Calculated properties

HSE06-D3(BJ)//r2SCAN+rVV10 predicts that the reaction O-H* + Ti(NMe2)4 → O-Ti(NMe2)3* + HNMe2 (Ti(NMe2)4 = tetrakis(dimethylamido)titanium) on Cu<sub>2</sub>O(100) with bridging OH at an areal density of 5.6/nm², standing in for copper's native oxide (in-plane cell area 1.43 nm²) (remark: not checked against measurements) has an energy change of reaction from isolated reactants to adsorbed products of -1.65 eV, an E(separated products) − E(separated reactants) of -1.82 eV and an E<sub>des</sub> of the gaseous product of -0.17 eV. optB88-vdW//r2SCAN+rVV10 gives the reaction N-H* + HfCp(NMe2)3 → N-Hf(C5H5)(NMe2)2* + HNMe2 (HfCp(NMe2)3 = (cyclopentadienyl)tris(dimethylamido)hafnium) at a full inhibitor layer of 1,2,4-triazole (bound by triazole + NH2* → C2H2N3* + NH3; 3.4 per nm²), less one molecule per cell, on a-Si<sub>3</sub>N<sub>4</sub> with 4.3 NH<sub>2</sub>/nm² and 4.3 NH/nm² (in-plane cell area 1.16 nm²) (remark: not checked against measurements; its edge-sharing tetrahedra may be unusually reactive; one patch of a glass that a learned potential made; the slab has a lower form) an energy change of reaction from isolated reactants to adsorbed products of 0.01 eV and an E(separated products) − E(separated reactants) of -0.07 eV. r2SCAN+rVV10//rev-vdW-DF2 gives CH<sub>3</sub>OH* dissociation to CH<sub>3</sub>O* + H* on the TiN(100) surface exposing both N and Ti (remark: not checked against measurements) a reaction energy with each species adsorbed separately of -0.46 eV. optB88-vdW//rev-vdW-DF2 predicts that SiHF* dissociation to SiH* + F* on the CoSi(100) surface exposing both Co and Si (remark: not checked against measurements) has a reaction energy with each species adsorbed separately of 0.29 eV. r2SCAN+rVV10//rev-vdW-DF2 gives the reaction (MeCp)* + O* → cyclo[C(CH2)CHCHCHCH]* + OH* on Pt(111) (remark: not checked against measurements) a reaction energy with each species adsorbed separately of -0.32 eV. optB88-vdW//rev-vdW-DF2 predicts that the reaction Ru(C2H5)Cp(CO)* → RuCp(CO)* + C2H5* on Ru(10-15) (remark: this method puts whole depositions too far uphill) has a reaction energy with each species adsorbed separately of -0.67 eV. rev-vdW-DF2 gives the dissociation of adsorbed CH<sub>3</sub>C(CH)N into adsorbed CH<sub>2</sub>C(CH)N and H on Mo(111) (remark: not checked against measurements) a reaction energy with each species adsorbed separately of 0.14 eV. optB88-vdW//rev-vdW-DF2 gives CH<sub>3</sub>CHCH<sub>2</sub>* dissociation to CH<sub>3</sub>CCH<sub>2</sub>* + H* on the RhAl(110) surface exposing both Al and Rh (remark: not checked against measurements) a reaction energy with each species adsorbed separately of 0.51 eV. RPBE//rev-vdW-DF2 gives the reaction AlBrI3* → AlI3* + Br* on Al/Sc-terminated Al3Sc(111) (remark: this method puts whole depositions too far uphill) a reaction energy with each species adsorbed separately of -0.68 eV. r2SCAN+rVV10 gives the reaction BuPO3H2 → O2P(OH)Bu* + H* (by O-H scission; BuPO3H2 = butylphosphonic acid) on bare Co(0001) (1.47 nm² cell) (remark: not checked against measurements) an energy change from isolated reactants to adsorbed products, surface annealed of -2.53 eV. rev-vdW-DF2//r2SCAN+rVV10 gives the reaction Cl* + H* → HCl(g) (recombinative desorption) at neighbouring atoms of two dimers in one row (Si-Cl and Si-H) on otherwise H-covered Si(001)-2×1, calculated in a cell of four dimers (in-plane supercell area 1.18 nm²) (remark: not checked against measurements) a reaction energy including product desorption of 3.10 eV, an energy change of reaction up to the adsorbed products of 2.83 eV and a desorption energy of the gas-phase product of 0.27 eV. rev-vdW-DF2 predicts that the elementary step RuCl2(CO)3* + * → RuCl(CO)3* + Cl* on RuAl(100) with Al termination (remark: this method puts whole depositions too far uphill) has a reaction energy with each species adsorbed separately of -0.76 eV. RPBE//rev-vdW-DF2 predicts that the reaction Al(iPr-amd)(CH3)2* → Al(iPr-amd)(CH3)* + CH3* on Cu(111) (iPr-amd: N,N'-diisopropylacetamidinate) (remark: this method puts whole depositions too far uphill) has a reaction energy with each species adsorbed separately of 0.36 eV. r2SCAN+rVV10//rev-vdW-DF2 gives the reaction SiIN(CH3)2* → SiN(CH3)2* + I* on Si-terminated TiSi(210) (axes b < c < a) (remark: not checked against measurements) a reaction energy with each species adsorbed separately of 0.04 eV. r2SCAN+rVV10 predicts that the reaction O-H* + Ru(tmm)(CO)3 → O-Ru(CO)3(tmm·H)* (Ru(tmm)(CO)3 = tricarbonyl(trimethylenemethane)ruthenium) at a full inhibitor layer of aniline (bound by aniline + OH* → C6H6N* + H2O; 3.8 per nm²), less one molecule per cell, on disordered RuO2 layer on Ru(0001), with 3.8 OH per nm² (a model of ruthenium's native oxide) (1.57 nm² cell) (remark: not checked against measurements; one patch of a glass that a learned potential made; other bonds change too) has an energy change of reaction from isolated reactants to adsorbed products of -0.41 eV. optB88-vdW//r2SCAN+rVV10 predicts that the reaction Et2S → C4H9S* + H* (by C-H scission; Et2S = diethyl sulfide) on clean W(110) (in-plane cell area 1.13 nm²) (remark: not checked against measurements) has an energy change from isolated reactants to adsorbed products, surface annealed of -2.55 eV. r2SCAN+rVV10//rev-vdW-DF2 predicts that O atom transfer from adsorbed MoOCl to the Si-terminated Mo<sub>5</sub>Si<sub>3</sub>(110) surface, leaving MoCl* (remark: this method puts whole depositions too far uphill) has a reaction energy with each species adsorbed separately of -0.35 eV. PBE0-D3(BJ) on r2SCAN+rVV10 geometries predicts that the reaction Y-O + HF → Y-F + H-O of one molecule with one Y-O bond in vitreous Y<sub>2</sub>O<sub>3</sub> (mean from a sample of 3 typical bonds) (remark: the same calculation in r2SCAN+rVV10 missed its lab check on reaction energies; a learned potential made the glass; the search is unsure in glasses with a metal; at some sites the attacked bond doesn't fully break) has a Δ<sub>r</sub>E relative to the infinitely separated molecule and glass, negative if exoergic of -0.96 eV. HSE06-D3(BJ)//r2SCAN+rVV10 gives the reaction AlMe3 → AlMe2* + Me* (AlMe3 = trimethylaluminium) on amorphous Al2O3 with 7.2 OH per nm² (1.11 nm² cell) (remark: not checked against measurements; one patch of a glass that a learned potential made; other bonds change too; the slab has a lower form) an energy change from isolated reactants to adsorbed products, surface annealed of -1.95 eV. rev-vdW-DF2//r2SCAN+rVV10 gives the reaction Cl* + SiH4 → H* + SiH3Cl on Cl-terminated Si<sub>0.5</sub>Ge<sub>0.5</sub>(100)-(2×1) (one Cl per dimer atom) (in-plane cell area 1.22 nm²) (remark: not checked against measurements; one random arrangement of the alloy) an energy change of reaction from isolated reactants to adsorbed products of -0.12 eV and an E(separated products) − E(separated reactants) of -0.18 eV. r2SCAN+rVV10//rev-vdW-DF2 predicts that the formation of Ir(acac)2* + acac* from Ir(acac)3* on Ir(111) (acac: acetylacetonate) (remark: this method puts whole depositions too far uphill) has a reaction energy with each species adsorbed separately of -1.14 eV. RPBE//rev-vdW-DF2 gives the reaction Ir(Me-amd)(CO)* → Ir(Me-amd)* + CO* on Al/Ir-terminated IrAl(110) (Me-amd: N,N'-dimethylacetamidinate) (remark: this method puts whole depositions too far uphill) a reaction energy with each species adsorbed separately of -0.18 eV. rev-vdW-DF2 gives the dissociation of adsorbed CH<sub>3</sub>C(CH<sub>2</sub>)OH into adsorbed CH<sub>3</sub>C(CH)OH and H on Rh(211) (remark: not checked against measurements) a reaction energy with each species adsorbed separately of -0.04 eV. r2SCAN+rVV10 predicts that the reaction O-[C6H11]* + HfCl4 → O-HfCl3* + [C6H11]Cl at a full inhibitor layer of 3-hexyne (bound by hexyne + H* → C6H11*; 2.7 per nm²), less one molecule per cell, on amorphous TiO2 with 4.1 OH per nm² (1.46 nm² cell) (remark: not checked against measurements; one patch of a glass that a learned potential made) has an energy change of reaction from isolated reactants to adsorbed products of -1.01 eV. r2SCAN+rVV10//rev-vdW-DF2 gives the reaction SiFN(CH3)2* → N(CH3)2* + SiF* on Si-terminated NiSi2(111) (remark: not checked against measurements) a reaction energy with each species adsorbed separately of 0.48 eV. ωB97M-V//r2SCAN+rVV10 gives the reaction O-SiH(NMe2)2* → O-SiH(NMeCH2)* + HNMe2 (hydrogen transfer between ligands; following O-H* + SiH(NMe2)3 → O-SiH(NMe2)2* + HNMe2; the grafted Si is bonded to one O of the surface) on amorphous SiO<sub>2</sub> with 4.1 OH/nm² (in-plane supercell area 1.45 nm²) (remark: not checked against measurements; one patch of a glass that a learned potential made; other bonds change too) a reaction energy including product desorption of 2.93 eV, an energy change of reaction up to the adsorbed products of 1.49 eV and a desorption energy of the gas-phase product of 1.44 eV. RPBE//rev-vdW-DF2 predicts that *Co(CH<sub>2</sub>CHCH<sub>2</sub>)(CO)<sub>2</sub> → *Co(CH<sub>2</sub>CHCH<sub>2</sub>)(CO) + *CO on the Si-terminated (111) facet of CoSi<sub>2</sub> (remark: this method puts whole depositions too far uphill) has a reaction energy with each species adsorbed separately of -1.18 eV. r2SCAN+rVV10//rev-vdW-DF2 predicts that the reaction AlH(CH3)Cl* → AlHCl* + CH3* on Al-terminated Al3Ta(110) (remark: this method puts whole depositions too far uphill) has a reaction energy with each species adsorbed separately of 0.79 eV. RPBE//rev-vdW-DF2 predicts that the reaction Ni(CH2CHCH2)(Cp)* + H* → Ni(Cp)* + CH3CHCH2* on Ni/Si-terminated NiSi(111) (remark: this method puts whole depositions too far uphill) has a reaction energy with each species adsorbed separately of -2.01 eV. rev-vdW-DF2 predicts that the reaction CH3CH2CH2C* → CH3CH2CHC* + H* on Si-terminated ZrSi2(021) (axes c < a < b) (remark: not checked against measurements) has a reaction energy with each species adsorbed separately of 0.07 eV. RPBE//rev-vdW-DF2 gives the reaction CH3NH* → CH2NH* + H* on Ni(111) (remark: not checked against measurements) a reaction energy with each species adsorbed separately of 0.34 eV. r2SCAN+rVV10 gives the reaction O-Zr(C5H5)(NMe2)2* + O → O-Zr(C5H5)(NMe2)(NMeCH2)* + OH (hydrogen abstraction by a radical; following O-H* + ZrCp(NMe2)3 → O-Zr(C5H5)(NMe2)2* + HNMe2; the grafted Zr is bonded to two O of the surface) on hydroxylated m-ZrO<sub>2</sub>(-111), OH_br density = 4.5 nm⁻² (br = bridging) (in-plane supercell area 1.33 nm²) (remark: not checked against measurements) an E(separated products) − E(separated reactants) of -1.03 eV.